AgLa₇ (Fm-3m)
functional: r2SCAN
reflectance at a wavelength of 450 nm: 74 %
reflectance at a wavelength of 550 nm: 75 %
reflectance at a wavelength of 633 nm: 73 %
reflectance at a wavelength of 650 nm: 74 %